Calculated properties

When orthorhombic CrNi2Ir (#25) is calculated with r2SCAN meta-GGA, the mean Bader atomic volume of chromium is 9.4 Å3, the mean Bader atomic volume of nickel is 11.0 Å3 and the mean Bader atomic volume of iridium is 16.5 Å3.

We ran r2SCAN meta-GGA on tetragonal Zr4Zn3 (#139) and found that its free-carrier plasma frequency is 3.54 eV, its rms electron group velocity at E_F is 3.55 ×10⁵ m/s, its product of resistivity and mean free path is 15.7 ×10⁻¹⁶ Ω m², its ħω_p,min is 2.63 eV, its largest principal value of ω_p is 3.92 eV and its resistivity × MFP along the best axis is 12.2 ×10⁻¹⁶ Ω m².